Calculated properties

TM gives Au incorporated on the Pd sublattice in PdAl2 (space group Pnma, no. 62) (1/8 substitution) a DOS within ~0.4 eV of EF of 0.246 states/eV per atom.